Simulation summary

At the r2SCAN on HSE06 geometries level, the Si-Ge pair (Si(Al)–Ge(Al)) in aluminum nitride (charge +1, spin 1/2, about Cs symmetry, nucleus: Ge with 4 N at 1.93 to 2.24 Å, part of the defect and with the most spin) (remark: this charge is never the stable one) shows an e²qQ/h of ⁷³Ge of 18.2 MHz and an integrated spin magnetization in the atom's Voronoi volume of 0.314 electrons. At the PBEsol on HSE06 geometries level, the S-Ge pair (S(O)–Ge(Si)) in alpha-quartz silica (charge -1, spin 1/2, about C1 symmetry, nucleus: Ge with 3 O at 1.81 to 1.84 Å and 1 S at 2.39 Å, part of the defect and with the most spin) (remark: a lower, rearranged state exists; the sign means little, as η is near 1) shows an e²qQ/h of ⁷³Ge of 31.8 MHz.